Calculated properties

Within r²SCAN, BiGaO2S in P4mm is found to have a max. longitudinal piezo coefficient e of 1.72 C/m², a maximum longitudinal piezoelectric strain constant of 21.6 pC/N, a highest shear-mode piezoelectric charge coefficient of 51.4 pC/N, an absolute value of the hydrostatic piezoelectric charge coefficient of 8.6 pC/N, a maximum longitudinal g coefficient of 85.5 mV m/N and a (k_t²)_max of 9.7 %. Within r²SCAN, Ca4LuO(BO3)3 in Cm, no. 8 is found to have a max. longitudinal piezo coefficient e of 0.78 C/m², a maximum longitudinal piezoelectric strain constant of 6.1 pC/N, a highest shear-mode piezoelectric charge coefficient of 10.8 pC/N, an absolute value of the hydrostatic piezoelectric charge coefficient of 2.2 pC/N, a maximum longitudinal g coefficient of 60.1 mV m/N and a (k_t²)_max of 3.2 %. Within r²SCAN, LaY3V4O16 in C222 is found to have a max. longitudinal piezo coefficient e of 0.00 C/m², a maximum longitudinal piezoelectric strain constant of 0.1 pC/N, a highest shear-mode piezoelectric charge coefficient of 0.5 pC/N, an absolute value of the hydrostatic piezoelectric charge coefficient of 0.0 pC/N, a maximum longitudinal g coefficient of 1.1 mV m/N and a (k_t²)_max of 0.0 %. Within r2SCAN+rVV10 and r2SCAN, Bi2TeS2 in R3m, no. 160 is found to have a max. longitudinal piezo coefficient e of 0.76 C/m², a maximum longitudinal piezoelectric strain constant of 23.3 pC/N, a highest shear-mode piezoelectric charge coefficient of 42.8 pC/N, an absolute value of the hydrostatic piezoelectric charge coefficient of 16.2 pC/N, a maximum longitudinal g coefficient of 127 mV m/N and a (k_t²)_max of 7.3 %.